Calculated properties

| Formula | Case | Theory | Remark | Result |
|---|---|---|---|---|
| H/Ge(100)-(2×1) at one H per dimer atom | reaction Ge-H* + PH2(tBu) → Ge-tBu* + PH3 (PH2(tBu) = (tert-butyl)phosphine), 1.28 nm² supercell | HSE06-D3(BJ)//r2SCAN+rVV10 | not checked against measurements | ΔE, separated reactants → separated products -0.41 eV |
| bare TiN(100) | reaction [C4H9S]* + AlHMe2 → Me* + [C4H9S]AlHMe (AlHMe2 = hydridodimethylaluminium) at a full inhibitor layer of butanethiol (bound by BuSH → C4H9S* + ½ H2; 5.6 per nm²), less one molecule per cell,, 1.78 nm² cell | rev-vdW-DF2//r2SCAN+rVV10 | not checked against measurements; other bonds change too; the reference layer relaxed to a lower form | ΔE, separated reactants → separated products 0.90 eV |
| clean Cu(111) surface | reaction Al(iBu)3 → Al(iBu)2* + iBu* (Al(iBu)3 = triisobutylaluminium), 1.48 nm² supercell | r2SCAN+rVV10 | not checked against measurements | energy of the adsorbed products relative to the separated reactants -1.92 eV |
| hydroxylated m-HfO2(-111) (2.3 terminal OH/nm², 2.3 bridging OH/nm²) | reaction MoCl5 → MoCl4* + Cl*, 1.31 nm² supercell | HSE06-D3(BJ)//r2SCAN+rVV10 | not checked against measurements; other bonds change too | energy of the adsorbed products relative to the separated reactants -4.18 eV |
| Si(100)-(2×1), with one H on each dimer atom, carrying the product of Ru(PhEt)(Et-chd) → Ru(PhEt)* + Et-chd | reaction RuH(PhEt)* + H2 → RuH(H2)* + PhEt, 1.18 nm² supercell | ωB97M-V//r2SCAN+rVV10 | not checked against measurements; the precursor's own reaction is doubtful | ΔE, separated reactants → separated products 2.06 eV |
| amorphous Al2O3 at 7.2 OH·nm⁻² bearing the O-Ru(C6H6)(chd·H)* species left when Ru(C6H6)(chd) reacts with O-H* and the H goes onto the chd ring | reaction Ru(C6H6)(chd·H)* + H2 → Ru(chd·H)(H2)* + C6H6 (with the co-reactant's H-H bond parted), 1.11 nm² supercell | rev-vdW-DF2//r2SCAN+rVV10 | not checked against measurements; one patch of a glass that a learned potential made; the slab has a lower form | ΔE, separated reactants → separated products 0.68 eV |
| bare W-terminated (0001) WC | reaction MoO2Cl2 → MoOCl* + O* + Cl* (in which further bonds part too), 0.88 nm² supercell | r2SCAN+rVV10 | not checked against measurements; other bonds change too | reaction energy from the separated reactants to the adsorbed products, with the surface annealed -5.93 eV |
| Mo(110), with half a layer of O in threefold hollows (2×1) | reaction HfCl4 → HfCl3* + Cl* at a full inhibitor layer of (dimethylamino)trimethylsilane (bound by SiMe3(NMe2) → SiC3H9* + C2H6N*; 1.1 per nm²), less one molecule per cell,, 1.82 nm² cell | rev-vdW-DF2//r2SCAN+rVV10 | not checked against measurements | energy of the adsorbed products relative to the separated reactants -2.42 eV |
| amorphous Si3N4 surface with 4.3 NH2 nm⁻² and 4.3 NH nm⁻² | reaction N-H* + Ru(acac)2(CO)2 → N-Ru(acac)(CO)2* + Hacac (Ru(acac)2(CO)2 = bis(acetylacetonato)dicarbonylruthenium), 2.33 nm² supercell | optB88-vdW//r2SCAN+rVV10 | not checked against measurements; its edge-sharing tetrahedra may be unusually reactive; one patch of a glass that a learned potential made; the slab has a lower form | energy of the adsorbed products relative to the separated reactants -0.21 eV; ΔE, separated reactants → separated products 0.96 eV; gaseous product desorption energy 1.17 eV |
| bare W(110) | reaction MoO2(acac)2 → C10H13MoO6* + H* (by C-H scission; MoO2(acac)2 = bis(acetylacetonato)dioxomolybdenum) at a full inhibitor layer of butanethiol (bound by BuSH → C4H9S* + ½ H2; 6.1 per nm²), less one molecule per cell,, 1.48 nm² cell | rev-vdW-DF2//r2SCAN+rVV10 | not checked against measurements; the reference layer relaxed to a lower form | energy of the adsorbed products relative to the separated reactants 0.32 eV |
| adsorbate-free (111) surface of CoSi2 whose outermost trilayer is Si-Co-Si | reaction RuO4 → RuO3* + O* (with further changes of bonds), 1.10 nm² supercell | optB88-vdW//r2SCAN+rVV10 | not checked against measurements; other bonds change too | energy of the adsorbed products relative to the separated reactants -6.98 eV |
| Cu2O(100) with 5.6 bridging OH per nm² (a model of copper's native oxide), carrying the product of O-H* + Mo(NMe2)4 → O-Mo(NMe2)3* + HNMe2 | reaction Mo(NMe2)3* + H2 → MoH(NMe2)2* + HNMe2, 1.43 nm² supercell | optB88-vdW//r2SCAN+rVV10 | not checked against measurements | energy of the adsorbed products relative to the separated reactants 0.05 eV |
| amorphous MoO3 with 4.1 OH/nm² (model of the native oxide on Mo) | reaction Ru(EtCp)2 → C14H17Ru* + H* (by C-H scission; Ru(EtCp)2 = bis(ethylcyclopentadienyl)ruthenium) at a full inhibitor layer of bis(dimethylamino)dimethylsilane (bound by SiMe2(NMe2)2 + H* → SiC4H12N* + C2H7N; 2.0 per nm²), 1.46 nm² supercell | rev-vdW-DF2//r2SCAN+rVV10 | not checked against measurements; its electronic state is in doubt; one patch of a glass that a learned potential made | energy of the adsorbed products relative to the separated reactants -0.10 eV |
| amorphous SiO2 with 4.1 OH per nm² | reaction O-H* + Cu(hfac)2 → O-Cu(hfac)* + Hhfac (Cu(hfac)2 = bis(hexafluoroacetylacetonato)copper) at a full inhibitor layer of (dimethylamino)trimethylsilane (bound by SiMe3(NMe2) + H* → SiC3H9* + C2H7N; 2.8 per nm²), less one molecule per cell,, 1.45 nm² cell | r2SCAN+rVV10 | not checked against measurements; one patch of a glass that a learned potential made; the slab has a lower form | energy of the adsorbed products relative to the separated reactants 0.10 eV; ΔE, separated reactants → separated products 0.82 eV |
| wz-CoO(0001) with 5.7 bridging OH nm⁻², as a model of the native oxide on cobalt | reaction [C2H5O]* + Hf(NMe2)4 → NMe2* + [C2H5O]Hf(NMe2)3 (Hf(NMe2)4 = tetrakis(dimethylamido)hafnium) at a full inhibitor layer of ethanol (bound by EtOH + OH* → C2H5O* + H2O; 5.7 per nm²), less one molecule per cell,, 1.40 nm² supercell | HSE06-D3(BJ)//r2SCAN+rVV10 | not checked against measurements; other bonds change too | ΔE, separated reactants → separated products 0.19 eV |
| adsorbate-free (010) face of NiSi (Miller indices referred to the Pnma cell with b shortest) | reaction MoO2Cl2 → MoO2Cl* + Cl* at a full inhibitor layer of butanethiol (bound by BuSH → C4H9S* + H*; 4.4 per nm²), less one molecule per cell,, 1.13 nm² supercell | optB88-vdW//r2SCAN+rVV10 | not checked against measurements; the reference layer relaxed to a lower form; the slab has a lower form | energy of the adsorbed products relative to the separated reactants -2.34 eV |